{"formula": "TaN", "sg": "P-6m2", "case": "cleavage on the (01-12) plane, WC-type structure", "xc": "r2SCAN meta-GGA", "remark": "this method missed its lab check; r2SCAN probably overstates the clean faces' magnetism; leaves out plastic flow and lattice trapping", "ideally brittle (Griffith) mode I toughness, minimised over crack front orientation [MPa m^0.5]": 2.09, "maximum Griffith mode-I fracture toughness over crack-front directions [MPa m^0.5]": 2.14}
{"formula": "magnesium", "sg": "P6₃/mmc, No. 194", "case": "cleavage on the (01-12) plane", "xc": "r2SCAN meta-GGA", "remark": "this method missed its lab check; leaves out plastic flow and lattice trapping", "ideally brittle (Griffith) mode I toughness, minimised over crack front orientation [MPa m^0.5]": 0.308, "maximum Griffith mode-I fracture toughness over crack-front directions [MPa m^0.5]": 0.317}